Simulation summary

Calculations on Ti5Mn3In [Imm2] with vdW-DF-cx (remark: doubtful: it includes the strain energy of another functional's geometry) yield an energy of mixing ΔE_mix (reference states: Ti8In and Mn8In, both in space group I4/mmm) of -182.5 meV/atom.